Computed values

r²SCAN+rVV10 run on SnZr3 in Pm-3m finished: bulk modulus = 108 GPa